Simulation summary

BEEF-vdW + harmonic transition-state theory on rescaled rev-vdW-DF2 geometries and vibrations gives F diffusion into the Si-terminated PtSi(011) surface (a, b, c labelled so that b < a < c, 1.3 F atoms per square nanometre, from the lowest-energy site no deeper than 2.37 Å to the lowest-energy site between 2.37 and 4.73 Å deep) (remark: not checked against measurements) a log10 k (k in s⁻¹) at 200 °C of -6.7, a log10 k (k in s⁻¹) at 300 °C of -3.3 and a log10 k (k in s⁻¹) at 400 °C of -0.9.